Simulation summary

| compound | case | method | remark | core-level Al 2p3/2 binding-energy shift (relative to the substrate's own line) [eV] | initial-state part of the Al 2p3/2 shift (relative to the substrate's own line) [eV] | final-state (screening) part of the Al 2p3/2 shift (relative to the substrate's own line) [eV] |
|---|---|---|---|---|---|---|
| amorphous Al<sub>2</sub>O<sub>3</sub> with a surface OH density of 7.2 nm⁻² | surface Al atom (bonded to 5 O, and to O of the adsorbate; 1.9 Å below the adsorbate-free surface's top heavy atom) beside intact adsorbed EtCOOH, coverage 0.90 per nm² | r2SCAN ΔSCF on r2SCAN+rVV10 geometries | one small patch, and a learned potential made the glass; the surface is metastable, as it has a lower form | 0.68 | 0.53 | 0.15 |